Calculated properties

| formula | symmetry | case | theory | remark | substitution energy [eV] |
|---|---|---|---|---|---|
| MnP-type PtSi | - | Au(Pt), substituted fraction x = 1/16 | LDA | doubtful: it includes the strain energy of another functional's geometry | 1.84 |
| W2Mo2S7Te | P3m1 | N substituting for S (site 1 of 7), 1 in 21 | LDA | doubtful: it includes the strain energy of another functional's geometry | 1.60 |
| Cd4Se3Te | P4/mmm | Cl(Te), substituted fraction x = 1/4 | MACE-MPA-0 (machine-learned potential) | - | -1.44 |
| HCdOCl | P6_3mc | Ag(Cd), substituted fraction x = 1/8 | PBEsol | - | 2.74 |